## Mg3Ta4ReAu4 (space group P4/mmm), spin-orbit: if heavy
the Boltzmann equation for a metal (on r2SCAN's electron-phonon coupling, with PBEsol's spin-orbit correction) results
ρ_ph(300 K) from r2SCAN with any SOC correction: 40.54 μΩ-cm
ρ_ph(300 K) along the most conductive axis: 29.87 μΩ-cm
ratio of the resistivity along the least conductive direction to that along the most conductive: 4.75
electron mean free path λ at 300 K (r2SCAN, with any SOC correction): 4.6 nm
electron transport relaxation time τ_tr at 300 K (Drude model, r2SCAN, incl. any SOC correction): 5.9 fs
line resistivity at 8 nm linewidth and 300 K (square cross-section, r2SCAN with any spin-orbit coupling correction): 40.1 μΩ-cm

## CsSc4SbS4 (space group #187), spin-orbit: if heavy
the Boltzmann equation for a metal (on r2SCAN's electron-phonon coupling, with PBEsol's spin-orbit correction) results
ρ_ph(300 K) from r2SCAN with any SOC correction: 63.42 μΩ-cm
ρ_ph(300 K) along the most conductive axis: 42.59 μΩ-cm
ratio of the resistivity along the least conductive direction to that along the most conductive: 67.31
electron mean free path λ at 300 K (r2SCAN, with any SOC correction): 4.0 nm
electron transport relaxation time τ_tr at 300 K (Drude model, r2SCAN, incl. any SOC correction): 9.3 fs
line resistivity at 8 nm linewidth and 300 K (square cross-section, r2SCAN with any spin-orbit coupling correction): 54.8 μΩ-cm

## TiNbSi2Te2 (space group P4mm), spin-orbit: if heavy
the Boltzmann equation for a metal (on r2SCAN's electron-phonon coupling, with PBEsol's spin-orbit correction) results
ρ_ph(300 K) from r2SCAN with any SOC correction: 31.69 μΩ-cm
electrical resistivity due to phonon scattering at 300 K in the direction of highest conductivity (r²SCAN plus any spin-orbit coupling correction): 21.72 μΩ-cm
resistivity anisotropy ρ_max/ρ_min (r2SCAN, with any spin-orbit correction): 17.66
electron mean free path λ at 300 K (r2SCAN, with any SOC correction): 7.9 nm
electron transport relaxation time τ_tr at 300 K (Drude model, r2SCAN, incl. any SOC correction): 16.9 fs
line resistivity at 8 nm linewidth and 300 K (square cross-section, r2SCAN with any spin-orbit coupling correction): 39.0 μΩ-cm

## ScTi2N3 (space group #164), spin-orbit: if heavy
phonons alone in r2SCAN, at 300 K results
ρ_ph(300 K) from r2SCAN with any SOC correction: 27.33 μΩ-cm
electron mean free path λ at 300 K (r2SCAN, with any SOC correction): 4.8 nm

## CoBe8Ga (space group #160), spin-orbit: if heavy
phonons alone in r2SCAN, at 300 K results
ρ_ph(300 K) from r2SCAN with any SOC correction: 29.95 μΩ-cm
electron mean free path λ at 300 K (r2SCAN, with any SOC correction): 5.9 nm

## Ta3Ru2 (space group #166), spin-orbit: if heavy
the Boltzmann equation for a metal (on r2SCAN's electron-phonon coupling, with PBEsol's spin-orbit correction) results
ρ_ph(300 K) from r2SCAN with any SOC correction: 128.16 μΩ-cm
electrical resistivity due to phonon scattering at 300 K in the direction of highest conductivity (r²SCAN plus any spin-orbit coupling correction): 110.02 μΩ-cm
resistivity anisotropy ρ_max/ρ_min (r2SCAN, with any spin-orbit correction): 1.74
electron mean free path λ at 300 K (r2SCAN, with any SOC correction): 2.8 nm
electron transport relaxation time τ_tr at 300 K (Drude model, r2SCAN, incl. any SOC correction): 4.8 fs
line resistivity at 8 nm linewidth and 300 K (square cross-section, r2SCAN with any spin-orbit coupling correction): 136.7 μΩ-cm

## MoTcB4 (space group #59), spin-orbit: if heavy
phonons alone in r2SCAN, at 300 K results
ρ_ph(300 K) from r2SCAN with any SOC correction: 10.95 μΩ-cm
electron mean free path λ at 300 K (r2SCAN, with any SOC correction): 12.7 nm

## In3Se4 (space group #166), spin-orbit: if heavy
phonons alone in r2SCAN, at 300 K results
ρ_ph(300 K) from r2SCAN with any SOC correction: 98.75 μΩ-cm
electron mean free path λ at 300 K (r2SCAN, with any SOC correction): 5.1 nm